Computed values

SiO2 on the polar planes of SiC (4H polytype), Si atom (bonded to 1 H at 1.46 Å and 3 C at 1.87 to 1.92 Å; bonded to the added H; 0.8 Å into the 4H-SiC from the interface at the Si face (0001) of 4H-SiC) at an O vacancy with added 2 H (charge 0; 1.0 Å into the amorphous SiO2 from the interface at the Si face (0001) of 4H-SiC) in a stack by HSE06 ΔSCF (remark: atoms' shifts narrowly missed their lab check; one small model of the interface; the frozen core made Si's shifts 12% too large in test molecules) => Si 2p core-level shift relative to the mean binding energy inside defect-free 4H-SiC -0.18 eV